We ran PBEsol+DMFT on the Mg₄Rh₂Ag₃(101̄0) surface (P3̄m1) (d_slab = 7.7 Å) and found that its largest paramagnetic-state d-shell local moment at long times is 0.050 μ_B, its max. d-shell μ_inst is 0.960 μ_B and its mass enhancement m*/m is 1.063. When Co replacing Mn (4-fold site) in cubic quadruple perovskite LaMn₇O₁₂ (site fraction 1/14) is calculated with GGA-PBEsol, the substitution energy E_sub is 1.52 eV. When TaNb₇N₅ (Amm2) is calculated with r²SCAN, the N(E) within ~0.4 eV of EF is 0.508 states/eV per atom. We ran SCAN+rVV10 on the TiNb₂Mo₄Al(101̄0) surface (R3̄m) (d_slab = 6.5 Å) (remark: doubtful: it includes the strain energy of another functional's geometry) and found that its surface energy is 2.92 J/m^2.